DFT results

compound & symmetry & functional & remark & result \\
\hline
gold gallium telluride (AuGaTe2) & I-42d & PBEsol+D3 & without LO-TO splitting & highest Γ-point phonon frequency 204 cm-1 \\
Cl4 Cs1 H2 K1 & I422 & LDA & - & heat of formation -1.48 eV per atom \\